r²SCAN run on orthorhombic PdSe2F [C222_1, no. 20], +3% [100] uniaxial strain finished: average DOS within approximately ±0.2 eV of the Fermi level = 0.479 states/eV per atom, E_strained − E_unstrained = 2.025 meV atom⁻¹, uniaxial normal stress (compression negative) = 1.173 GPa
HSE12s run on orthorhombic YTiAg4 [Cmmm, no. 65], cell parameters taken from YScAg4 (remark: doubtful: the cells may be in different spin or electronic states, so their differences needn't come from the stated change) finished: average DOS within approximately ±0.2 eV of the Fermi level = 0.378 states/eV per atom, spin polarization near E_F = -1.71 %, maximum local spin moment = 1.627 Bohr magnetons
HSE06 run on tetragonal RuCu4 [I4/mmm, no. 139] finished: average DOS within approximately ±0.2 eV of the Fermi level = 0.427 states/eV per atom
r2SCAN+SOC run on orthorhombic Hf3NbCN3 [Immm, no. 71], cell parameters taken from Hf3ZrCN3 finished: average DOS within approximately ±0.2 eV of the Fermi level = 0.285 states/eV per atom
LDA run on tetragonal MgCu2SnS4 [P-42m, no. 111], cell parameters taken from MgCu2SnSe4 finished: average DOS within approximately ±0.2 eV of the Fermi level = 0.183 states/eV per atom
HSE03 run on tetragonal Hf3Si2 [P4/mbm, no. 127], (110)-plane biaxial strain: -3%, cell clamped out of plane finished: average DOS within approximately ±0.2 eV of the Fermi level = 0.567 states/eV per atom, E_strained − E_unstrained = 37.78 meV atom⁻¹, avg. in-plane stress (+ = tension) = -11.86 GPa
LDA run on ScCu2Al3 [P6/mmm] finished: average DOS within approximately ±0.2 eV of the Fermi level = 0.297 states/eV per atom, Voigt–Reuss–Hill shear modulus = 84.71 GPa, Hill-averaged Young's modulus = 205.1 GPa, single-crystal elastic constant C11 = 214.6 GPa, single-crystal elastic constant C12 = 55.36 GPa, single-crystal elastic constant C13 = 67.69 GPa
LDA run on KMnSe2 [I-4m2] finished: average DOS within approximately ±0.2 eV of the Fermi level = 0.390 states/eV per atom, ⟨v_F⟩ = 3.540 10⁵ m/s, spin polarization near E_F = 99.99 %, maximum local spin moment = 4.015 Bohr magnetons